| formula | case | method | remark | ²H quadrupole coupling C_Q (eQV_zz/h) [MHz] | quadrupolar asymmetry parameter η_Q |
|---|---|---|---|---|---|
| amorphous InGaZnO4 with a low mass density of 5.53 g cm⁻³ | H atom (neighbours In at 1.91 Å (which has 5 O), In at 2.02 Å (5 O), Zn at 2.18 Å (4 O); nearest O at 2.42 and 2.54 Å) at interstitial H (charge -1; as H on metal; nearest metals In at 1.9 Å, In at 2.0 Å, Zn at 2.2 Å, Ga at 3.2 Å and Zn at 3.3 Å) | HSE06 on r²SCAN geometries | such values missed their lab check, which had only other elements; a learned potential made the glass; usually not the lowest form at this charge; the sign means little, as η is near 1 | 0.033 | 0.90 |